Simulation summary

| Formula | System | Method | Remark | ¹⁷O quadrupolar coupling constant C_Q [MHz] | Asymmetry parameter η of the electric field gradient tensor |
|---|---|---|---|---|---|
| amorphous InGaZnO4 | O atom (bonded to 2 In and 2 Zn; 2.65 Å from the defect) at interstitial H (charge -1; as a hydroxyl; nearest metals In at 2.6 Å, Zn at 2.6 Å, Ga at 2.7 Å, In at 2.7 Å and In at 2.7 Å) | r2SCAN | such values missed their lab check; a learned potential made the glass; metals trap two of the electrons, and in HSE06 such forms are almost never as stable as charge +1 | -2.96 | 0.86 |